Calculated properties

Calculations on holes in RhAsO4 (space group I4_1md) with r²SCAN + spin-orbit coupling (remark: The undoped crystal's own electrons and holes change the coefficient by 10 μV/K or more up to 10¹⁹ per cm³ at 300 K, up to 10²⁰ at 600 K and up to 10²¹ at 900 K, and the second set's often at heavier doping and lower temperature too. Those values, of which some even have their sign reversed, hang on the gap, and on giving electrons and holes the same relaxation time. r2SCAN usually makes a gap too narrow. HSE06 gives these bands a gap of 1.50 eV) yield a Seebeck coefficient at 600 K and a carrier concentration of 1e+18 cm⁻³ of -191 μV K⁻¹, a Seebeck coefficient at 600 K and a carrier concentration of 1e+19 cm⁻³ of -149 μV K⁻¹, a Seebeck coefficient at 600 K and a carrier concentration of 1e+20 cm⁻³ of 253 μV K⁻¹ and a Seebeck coefficient at 600 K and a carrier concentration of 1e+21 cm⁻³ of 195 μV K⁻¹.
With r2SCAN, we obtain for CaLaO(BO3) (space group Pnma) a calcium phonon band centre of 208 cm^-1, a lanthanum phonon band centre of 146 cm^-1, a boron phonon band centre of 869 cm^-1 and an oxygen phonon band centre of 429 cm^-1.
Calculations on La2Ni2O5 (space group C2/c) with r²SCAN+U yield a lanthanum phonon band centre of 127 cm^-1, a nickel phonon band centre of 254 cm^-1 and an oxygen phonon band centre of 390 cm^-1.
Calculations on Cd2ZnTe2Se (space group Cmc2_1) with r²SCAN+rVV10 yield an rms displacement u_rms of Te along [100] at T = 298 K of 0.119 Å, a r.m.s. amplitude of vibration of tellurium parallel to the b axis at 298 K of 0.125 Å, a square root of the c-axis mean-square displacement (MSD) of Te at 298 K of 0.128 Å, an rms displacement u_rms of Se along [100] at T = 298 K of 0.124 Å, a r.m.s. amplitude of vibration of selenium parallel to the b axis at 298 K of 0.115 Å and a square root of the c-axis mean-square displacement (MSD) of Se at 298 K of 0.113 Å.
With r2SCAN, we obtain for TiRhAs (space group F-43m) (remark: signs depend on the cell's orientation) a d14 coefficient of -5.7 pC/N.
With HSE06, we obtain for DyIrSi3 (space group I4mm) an a-axis electrical conductivity per relaxation time σ/τ of the undoped material at 300 K of 410 ×10¹⁸ per Ω m s, an a-axis electrical conductivity per relaxation time σ/τ of the undoped material at 600 K of 410 ×10¹⁸ per Ω m s, an a-axis electrical conductivity per relaxation time σ/τ of the undoped material at 900 K of 410 ×10¹⁸ per Ω m s, a relaxation-time-normalized electrical conductivity of the undoped crystal parallel to the c axis at 300 K of 400 ×10¹⁸ per Ω m s, a relaxation-time-normalized electrical conductivity of the undoped crystal parallel to the c axis at 600 K of 400 ×10¹⁸ per Ω m s and a relaxation-time-normalized electrical conductivity of the undoped crystal parallel to the c axis at 900 K of 400 ×10¹⁸ per Ω m s.
Calculations on holes in hexagonal BaTiO3 (space group P63/mmc) with HSE06 + spin-orbit coupling yield a Seebeck coefficient at 600 K and a carrier concentration of 1e+18 cm⁻³ of 737 μV K⁻¹, a Seebeck coefficient at 600 K and a carrier concentration of 1e+19 cm⁻³ of 539 μV K⁻¹, a Seebeck coefficient at 600 K and a carrier concentration of 1e+20 cm⁻³ of 344 μV K⁻¹ and a Seebeck coefficient at 600 K and a carrier concentration of 1e+21 cm⁻³ of 174 μV K⁻¹.
With r²SCAN+rVV10, we obtain for SbOF3 (space group P-1) (evaluated at temperature T = 300 K) a lattice heat conductivity of 1.5 W/(m·K), a monoisotopic lattice thermal conductivity of 1.5 W/(m·K), a phonon thermal conductivity for a grain size of 100 nm of 1.2 W/(m·K), a thermal diffusivity of the lattice of 0.71 mm²/s, a constant-volume heat capacity of 2.11 MJ/(m³ K) and a Cv-weighted anharmonic phonon linewidth as % of frequency of 3.2.